Fe2CoNi (P4/mmm), +0.5% uniaxial strain along [001] by DFT-PBEsol => calculated E_gap 0.00 eV
AlBP2 (C2/m), +1% axial strain in the [010] direction by DFT (LDA) => calculated E_gap 0.00 eV
scandium yttrium aluminum oxide (Sc2YAl3O9) (Cmmm), at 2 gigapascals by DFT-PBE => calculated E_gap 1.62 eV
platinum nickel silicide (PtNiSi2) (P21), biaxially strained by +3% in the (001) plane by TPSS => calculated E_gap 0.00 eV